formula; system; method; shortest N–Ti bond length [Å]; maximum N–Ti bond length [Å]; bond length between surface N and adsorbate W [Å]
bare (100) face of TiN; "surface N atom (bonded to 5 Ti, and to W of the adsorbate; level with the adsorbate-free surface's top heavy atom) beside intact adsorbed WF6, surface coverage 0.86 nm⁻²"; r²SCAN+rVV10; 2.05; 2.24; 2.06